DFT results

At the r²SCAN level, orthorhombic O3SnZr (Amm2) shows a lowest optical phonon at the zone centre (negative if imaginary) of -154.5 cm⁻¹, an onset of strong absorption (10 per μm) of 3.497 eV, a reflectance at 589 nm of 18.68 %, a refractive index at 589 nm of 2.522, an extinction coefficient at 589 nm of 0.000 and a refractive index at 193 nm of 2.551.
According to LDA, Ir3Co4 (Immm) (at 3 GPa) has a calculated band gap of 0.0 eV.